Calculated properties

crystal	symmetry	theory	volume [Å³/atom]
SrPbMgMoO6	I-4	r2SCAN+rVV10	12.3